DFT results

ωB97X-D3(BJ) gives gaseous ZrMe (name: methylzirconium) (remark: a ground state's spin is unsure) a d(Zr–C) of 2.161 Å.
r²SCAN gives interstitial Cl in amorphous In-Ga-Zn oxide (In:Ga:Zn = 1:2:1) (charge -1, as a chloride ion, with Cl bonded to Zn at 2.28 Å, In at 2.94 Å) (remark: a learned potential made the glass) a largest harmonic vibrational wavenumber with only the defect atoms free to move of 256 cm⁻¹ and a Bader effective charge of that Cl of -0.69 e.
optB88-vdW//rev-vdW-DF2 gives the reaction RuCp2* → Ru(Cp)* + (Cp)* on Ru(0001) precovered with 7.5 NH per nm² (1.59 nm² cell) (remark: the same calculation in rev-vdW-DF2 missed its lab check on clean surfaces' barriers; the barrier may be too high, as the path starts above the reactants' lowest state; DFT didn't follow the whole path) an energy barrier for the surface reaction from the adsorbed initial state of 1.83 eV and an E$_{TS}$ − E(gas-phase reactant) of 0.85 eV.
ωB97M-V/SMD//B3LYP-D4 predicts that the first transition state in the aqueous oxidation of the Si-H bond of Si(GeH3)3-H (a cluster model of SiGe) by HO2⁻ (3 further explicit waters, etchant at 1 mol/L, multistep oxidation; at this point: Si-O forms) has a Wiberg index of the scissile Si–H bond to the leaving group of 0.84, a central Si atomic charge (IAO) of 0.25 e, a partial charge on the leaving hydrogen from intrinsic atomic orbital analysis of -0.22 e and a WBI of the forming Si–O bond of 0.17.
rev-vdW-DF2//r2SCAN+rVV10 gives the reaction Ni(acac)2* → Ni vacancy + Ni(acac)2(g) at a top Ni atom (originally bonded to 5 Cl) on (10$\bar{1}$4) surface of NiCl$_{2}$ (1.44 nm² cell) (remark: not checked against measurements; another spin state is close in energy; its electronic state is in doubt) an energy change on desorption of the etch product of 1.15 eV.
rev-vdW-DF2 predicts that N on S's site beside a vacancy of S across the layer in free-standing monolayer 2H-MoS$_{2}$ (remark: not checked against measurements) has a formation energy for q = 0, chemical potentials from N$_{2}$ gas and α-S of 3.94 eV.
HSE predicts that an interstitial O2 molecule in amorphous In-Ga-Zn oxide (In:Ga:Zn = 2:1:1) (at a site beside a void where it rests at charge 0 as a triplet O2 molecule, with O bonded to In at 2.61 Å, and O bonded to Zn at 2.30 Å) (remark: a learned potential made the glass; not checked against measurements, and a related check on crystals missed; one site in one model; includes a lasting rearrangement of the glass) has an effective electron–electron correlation energy U of 0.33 eV.
r²SCAN gives zb-GaN:Zr with Zr on 6.25% of cation sites and compensating cation vacancies on 2.08% (stress-free, one quasi-random Ga44Zr3N48 cell) (remark: not checked against measurements) an energy relative to the wurtzite-type (B4) structure of 23.6 meV per formula unit.